Within rev-vdW-DF2, the surface reaction BHOC(CH<sub>3</sub>)(CHC(CH<sub>3</sub>)(O))_ads → acac_ads + BH_ads on Ru(0001) (acac: acetylacetonate) (remark: not checked against measurements) is found to have a Δ<sub>r</sub>E for separately adsorbed species of 0.56 eV.
decomposition of adsorbed CNH<sub>2</sub> to adsorbed NH<sub>2</sub> and adsorbed atomic carbon on the Mo(110) surface was studied in rev-vdW-DF2 (remark: not checked against measurements), where its Δ<sub>r</sub>E for separately adsorbed species equals -0.80 eV.
The reaction [C4H10O3P]* + Mo(cht)(CO)3 → [C4H10O3P]Mo(cht)(CO)2* + CO (Mo(cht)(CO)3 = tricarbonyl(cycloheptatriene)molybdenum) at a full inhibitor layer of butylphosphonic acid (bound by BuPO3H2 + OH* → PC4H10O3* + H2O; 3.4 per nm²) on amorphous SiO<sub>2</sub> with 4.1 OH per 100 Å² of surface (1.45 nm² periodic slab model) was studied in HSE06-D3(BJ)//r2SCAN+rVV10 (remark: not checked against measurements; one patch of a glass that a learned potential made; the separated products may be too high; the slab has a lower form), where its overall reaction energy, separated reactants to separated products equals 1.36 eV.